{"compound": "hydroxylated anatase TiO2(001), with 4.7 terminal OH per nm²", "system": "Si atom (in Cl5Si2; bonded to 2 Cl and Si, and to O of the surface) of the adsorbed product of the step O-H* + Si2Cl6 → O-Si(SiCl3)Cl2* + HCl (SiCl3 = trichlorosilyl), coverage 0.78 per nm²", "method": "HSE06 ΔSCF on r²SCAN+rVV10 geometries", "remark": "not checked against measurements; the real surface's full reconstruction is left out; the product may have lower forms", "Si 2p3/2 binding energy minus that of Si bonded to 3 Cl and Si in gaseous Si2Cl6 [eV]": -1.41}
{"compound": "OCH3-terminated α-cristobalite SiO2(101) (4.9 OCH3/nm²)", "system": "Si atom (in C3H9Si; bonded to 3 C, and to O of the surface) of reacted SiMe3(NMe2) (split into C3H9Si (on O) and C3H9N (with CH3 from the slab, with no bond to the surface)), surface concentration Γ = 0.61 nm⁻²", "method": "r²SCAN ΔSCF on r²SCAN+rVV10 geometries", "remark": "not checked against measurements; other products may be lower", "Si 2p3/2 BE shift relative to gas-phase TMSDMA (Si bonded to N and 3 C) [eV]": -0.32, "initial-state contribution to the Si 2p3/2 XPS shift relative to Si bonded to N and 3 C in the isolated SiMe3(NMe2) molecule [eV]": 0.21, "CLS_FS of Si 2p3/2 with respect to Si bonded to N and 3 C in gaseous SiMe3(NMe2) [eV]": -0.53}
{"compound": "bare m-ZrO2(-111) surface", "system": "Si atom (bonded to 3 H and N, and to O of the surface) of intact adsorbed SiH3(NiPr2), surface concentration Γ = 0.75 nm⁻²", "method": "PBEsol ΔSCF on r²SCAN+rVV10 geometries", "remark": "not checked against measurements", "shift in Si 2p3/2 binding energy from that of Si bonded to 3 H and N in SiH3(NiPr2) vapor [eV]": -0.59}
{"compound": "bare Si0.5Ge0.5(100) slab with surface dimers buckled in a p(2 × 2) pattern", "system": "Si atom (bonded to 3 Cl and Si, and to Ge of the surface) of intact adsorbed Si2Cl6, surface concentration Γ = 0.82 nm⁻²", "method": "HSE06 ΔSCF on r²SCAN+rVV10 geometries", "remark": "not checked against measurements; one random arrangement of the alloy; at best metastable, as a reacted form is lower", "Si 2p3/2 binding energy minus that of Si bonded to 3 Cl and Si in gaseous Si2Cl6 [eV]": -2.50}
{"compound": "clean Ta(110)", "system": "Si atom (in F3Si; bonded to 3 F, and to Ta of the surface) of reacted SiF4 (split into F3Si (on Ta) and F (on Ta)), surface concentration Γ = 0.81 nm⁻²", "method": "RPBE ΔSCF on r²SCAN+rVV10 geometries", "remark": "not checked against measurements; other products may be lower", "Si 2p3/2 BE shift from Si with 4 bonded F neighbors in SiF4 vapor (WF of the adsorbate-free surface added) [eV]": -5.20}
{"compound": "bare C54-phase TiSi2(001)", "system": "Si atom (bonded to O and 3 C) of intact adsorbed SiMe3(OMe), surface concentration Γ = 0.64 nm⁻²", "method": "RPBE ΔSCF on r²SCAN+rVV10 geometries", "remark": "not checked against measurements; the thin slab distorts; the surface is metastable, as it has a lower form; at best metastable, as a reacted form is lower; a bond of the surface opens; the hole is probably overscreened in this small cell", "core-level Si 2p3/2 binding-energy shift (relative to Si bonded to O and 3 C in gaseous SiMe3(OMe), after adding the adsorbate-free surface's work function) [eV]": -0.34}
{"compound": "Si3N4(0001) (β phase, NH2: 6.0 nm⁻², NH: 6.0 nm⁻²)", "system": "Si atom (in C4H13N2Si; bonded to H and 2 N, and to N of the surface) of the adsorbed product of the step N-SiH2(NEt2)* + NH2 → N-SiH(NH2)(NEt2)* + H (earlier: SiH2(NEt2)2 binds at N-H and loses NEt2 as HNEt2), surface concentration Γ = 0.67 nm⁻²", "method": "PBEsol ΔSCF on r²SCAN+rVV10 geometries", "remark": "not checked against measurements; the product may have lower forms", "Si 2p3/2 CLS relative to gas-phase SiH2(NEt2)2 reference (Si bonded to 2 H and 2 N) [eV]": -1.06}
{"compound": "amorphous HfO2 with a surface fluorine density of 6.7 nm⁻²", "system": "Si atom (in Cl3Si; bonded to 3 Cl, and to O of the surface) of reacted SiCl4 (split into Cl3Si (on O) and Cl (on Hf)), surface concentration Γ = 0.84 nm⁻²", "method": "HSE06 ΔSCF on r²SCAN+rVV10 geometries", "remark": "not checked against measurements; one small patch, and a learned potential made the glass; the surface is metastable, as it has a lower form; other products may be lower", "Si 2p3/2 CLS relative to Si coordinated to 4 Cl in an isolated SiCl4 molecule [eV]": -1.18}
{"compound": "Ge(100)-(2×1), with one H on each dimer atom", "system": "Si atom (in Cl5Si2; bonded to 2 Cl and Si, and to Ge of the surface) of the adsorbed product of the step Ge-H* + Si2Cl6 → Ge-Si(SiCl3)Cl2* + HCl (SiCl3 = trichlorosilyl), coverage 0.78 per nm²", "method": "HSE06 ΔSCF on r²SCAN+rVV10 geometries", "remark": "not checked against measurements; the product may have lower forms", "Si 2p3/2 binding energy minus that of Si bonded to 3 Cl and Si in gaseous Si2Cl6 [eV]": -2.96}
{"compound": "bare CoSi2(111), ending in a Si-Co-Si trilayer", "system": "Si atom (in Br2Si; bonded to 2 Br, and to Co and Si of the surface) of reacted SiBr4 (split into Br2Si (on Co and Si) and 2 × Br (on Co and Si)), coverage 0.91 per nm²", "method": "PBEsol ΔSCF on r²SCAN+rVV10 geometries", "remark": "not checked against measurements; other products may be lower", "Si 2p3/2 BE shift from Si with 4 bonded Br neighbors in SiBr4 vapor (WF of the adsorbate-free surface added) [eV]": -3.64}
{"compound": "bare Mo(110)", "system": "Si atom (bonded to 2 F, and to 3 Mo of the surface) of intact adsorbed SiF2, coverage 0.89 per nm²", "method": "RPBE ΔSCF on r²SCAN+rVV10 geometries", "remark": "not checked against measurements", "Si 2p3/2 BE shift from Si with 2 bonded F neighbors in SiF2 vapor (WF of the adsorbate-free surface added) [eV]": -5.13}
{"compound": "La2O3(0001) (hexagonal, hydroxylated, 10.0 OH/nm²)", "system": "Si atom (in C3H9Si; bonded to 3 C, and to O of the surface) of reacted SiMe3Cl (split into C3H9Si (on O) and Cl (on La)), surface concentration Γ = 0.83 nm⁻²", "method": "PBEsol ΔSCF on r²SCAN+rVV10 geometries", "remark": "not checked against measurements; one of several forms of this termination; the surface is metastable, as it has a lower form; other products may be lower; a little less sure, as it converged slowly", "core-level shift (CLS) of Si 2p3/2 relative to the Si atom with 3 C and one Cl as nearest neighbors in the free Me3SiCl molecule [eV]": -2.68}